formula, case, functional, C–H distance between the reacting atoms in the transition state [Å], H–Ru distance between the reacting atoms in the transition state [Å], C–Ru distance between the reacting atoms in the transition state [Å]
clean Ru(0001) surface, "reaction Ru(EtCp)2 → C14H17Ru* + H* (by C-H scission; Ru(EtCp)2 = bis(ethylcyclopentadienyl)ruthenium) at a full inhibitor layer of hexamethyldisilazane (bound by SiMe3(NHSiMe3) → Si2C6H18N* + ½ H2; 1.9 per nm²), in-plane cell area 1.57 nm²", r2SCAN+rVV10, 1.58, 2.64, 2.33